First-principles data

BaHgO2 (space group R-3m) by G0W0@r²SCAN (with r²SCAN's spin-orbit coupling added) => calculated minimum direct band gap (G0W0+SOC) 4.62 eV, calculated ΔEg (direct minus fundamental, SOC-corrected G0W0) 0.00 eV
Y3AlO6 (space group Cmc21) by G0W0@r²SCAN => one-shot GW band gap 6.77 eV
BaNi4TlAs4 (space group Cmmm) by DFT (r2SCAN) => formation energy per atom -0.49 eV per atom
SrCaSn (space group Pnma) by G0W0@r²SCAN => one-shot GW band gap 0.76 eV
Sc2Si3O9 (space group P63/mcm) by DD-r²SCANH => lowest direct band-to-band transition energy minus band gap in DD-r2SCANH 0.04 eV
β-NaFeO2-type MgSnN2, H interstitial (H_i) by DFT (r2SCAN) => volume change on inserting one H atom 11.7 Å3, Δμ_tot of the cell upon incorporation of a single H atom 0.00 μB
Zr2Ir3Si5 (space group Ibam) by DFT (r2SCAN) => formation energy per atom -0.91 eV per atom
HoAuTeS (space group P3m1) by r²SCAN+rVV10 => formation energy per atom -1.15 eV per atom
Ho5CoSb2 (space group Pnma) by r²SCAN+rVV10 (remark: 4f moments left out; the magnetic order is undecided) => magnetization M 0.03 μB/atom
K2Ca2Si2O7 (space group P-31m) by DFT (r2SCAN) => electronic contribution to the dielectric constant from r2SCAN 2.80
CuTi7(CO3)16 (space group P-1) by DFT (r2SCAN) => shear modulus μ 28 GPa, E-modulus 67 GPa
Tm7Ta8VC16 (space group P-1), no spin by DFT (r2SCAN) => atomic volume 12.4 A^3/atom
Ta2Te3 (space group C2/m), (2 0 -1)-oriented surface by vdW-DF-cx => surface energy σ 0.19 J/m2
Lu2O2S (space group P-3m1) by G0W0@r²SCAN, before the exciton => calculated G0W0 band gap without excitonic effects 4.77 eV
Ge2SiS6 (space group Ibam) by r²SCAN+rVV10 => calculated band-gap energy 2.01 eV
Mg2InSbN4 (space group Pmn2_1), Be interstitial (Be_i) by DFT (r2SCAN) (remark: with the framework broken) => E_bind (single Be interstitial) -1.82 eV
LiLa(CN2)2 (space group P2_1/m) by hybrid DFT (HSE06) => calculated band-gap energy 4.27 eV
TiCrAs (space group P-62m), (20-21) surface by DFT (r2SCAN) => surface energy σ 1.45 J/m2
Y3ZrN4 (space group R-3m) by r²SCAN+rVV10 => bulk modulus 196 GPa
ordered Ca3FeGa0.25Al0.75Zr2SiO12 (space group C2) by r²SCAN+U => atomic volume 12.4 A^3/atom
Li2Pt3Si (space group R-3m) by DFT (r2SCAN) => formation energy per atom -0.74 eV per atom
TlSb (space group C2/m), (100) surface by RPBE => surface energy σ 0.00 J/m2
TbPt2In (space group P6_3/mmc), neutral Pt vacancy (V_Pt) by DFT (r2SCAN) (remark: 4f moments left out) => ΔM_tot per vacancy 0.00 μB
K2SrP4O12 (space group I-4) by DFT (r2SCAN) => theoretical density 2.84 g/cm^3, ΔE vs. competing phases -13 meV/atom, cohesive energy 5.29 eV per atom; vs experimental value: density = 2.838 g/cm³ (tetragonal, X-ray diffraction)